Simulation summary

Compound; Space group; Case; Functional; Remark; Electron effective mass m* [m0]
HfGe3O8; P-42m; -; r²SCAN; -; 0.31
Al1 B1 Ga1 P3; C222₁, No. 20; -; GGA-PBEsol; -; 0.34
Ga1 In1 N2; P3m1, No. 156; -; PW91; -; 0.06
La1 Na2 O4 Y1; C2/m, No. 12; -3% uniaxial strain parallel to [100]; LDA (VWN); -; 0.46
Zn2SSe; P3m1; +1.5% uniaxial strain along [11-20]; GGA-PBEsol; -; 0.13
aluminum phosphate (AlPO₄); I4̄, No. 82; -; PBE+D3(BJ); -; 0.54
In1 N5 Sc4; R3̄m, No. 166; -; GGA-PBEsol; -; 0.36
Al1 B1 P1 Sb1; R3m, No. 160; -; GGA-PBE; -; 0.32
Mg4HfTiO8; P2221; -; GGA-PBEsol; doubtful; 4.57
S4 Sn1 Sr2; Ama2, No. 40; +2.4% isotropic strain within the (010) plane; mBJ; -; 0.84
O6 Pb2 Sn1 Ti1; P4mm, No. 99; +1.2% isotropic strain within the (110) plane; GGA-PBEsol; doubtful; 0.74
Ca3 O4 Zn1; Imm2, No. 44; -; GGA-PBE; -; 0.36
WMoO6; Cmm2; +2% uniaxial strain along [100]; vdW-DF-C09; doubtful; 0.47
Hf2 S1 Se3; -; isolated sheet, uniaxially strained by +1.6% along a shortest lattice vector; revTPSS; -; 0.33
KMgBi; P4/nmm; -; GGA-PBEsol; -; 0.06
Mg1 O2 Zn1; Cm, No. 8; +1.5% uniaxial strain parallel to [100]; DFT-LDA; -; 0.25
Ba1 Br5 Cl1 Cs2 Sn1; Amm2, No. 38; -; GGA-PBEsol; doubtful; 0.31
ruthenium tetroxide (RuO₄); C2/c, No. 15; -; rev-vdW-DF2; -; 2.44
Al1 Bi1 Fe2 O6; R3, No. 146; (0001) biaxial strain, ε∥ = -2.4%, ε⊥ = 0; GGA-PBE; doubtful; 1.69
Al1 Na1 Te2; I4/mcm, No. 140; -; GGA-PBE; -; 0.28
Ag3 Al4 Li1 O8; C2, No. 5; -; r²SCAN; -; 0.45
Li5 P3 Ti1; C2/c, No. 15; -; DFT-LDA; -; 0.58
As2 Cl12 Cs4 Mg1; R3̄m, No. 166; -; GGA-PBEsol; doubtful; 0.54
Cd4 Mg2 S3 Se3; P3m1, No. 156; external pressure of 6 GPa; WC; -; 0.14